Calculated properties

zinc-blende BeSe (F-43m), S dopant on a Se site, 1 out of 27 by GGA-PBEsol => lattice constant a 5.124 Å, mean distance from the doped site to its 4 nearest neighbours 2.134 Å, change in volume per atom -0.632 %
InGa2N3 (P6_3mc), Zn dopant on an In site, 1 out of 6 by GGA-PBEsol => lattice constant a 3.266 Å, lattice constant c 16.18 Å, mean distance from the doped site to its 4 nearest neighbours 1.991 Å, change in volume per atom -1.746 %
Nb2W2SSe7 (P3m1) by PBE+D3(BJ) => lattice constant a 3.329 Å, lattice constant c 25.20 Å
InSb, (110) slab, ca. 9 Å thick by GGA-PBE => lattice constant a 4.692 Å, lattice constant b 6.636 Å, mean distance to the nearest neighbour 2.852 Å, height between the outermost atoms 7.615 Å
HfTa2Si6 (C222) by r²SCAN => lattice constant a 4.842 Å, lattice constant b 8.330 Å, lattice constant c 6.636 Å, density 8.795 g/cm³, mean distance to the nearest neighbour 2.587 Å, shortest distance between two atoms 2.559 Å
ordered TiSi0.5Ge0.5 (Pmmm) by GGA-PBEsol => lattice constant a 3.624 Å, lattice constant b 3.769 Å, lattice constant c 4.350 Å
ordered InSe0.5S0.5 (P3m1) by PBE+D3(BJ) => lattice constant a 3.948 Å, lattice constant c 16.26 Å, density 5.154 g/cm³, mean distance to the nearest neighbour 2.592 Å, mean spacing of the layers 8.132 Å
zinc-blende SiC, Al dopant on a Si site, 1 out of 16 by GGA-PBEsol => lattice constant a 4.382 Å, mean distance from the doped site to its 4 nearest neighbours 1.987 Å, change in volume per atom 1.023 %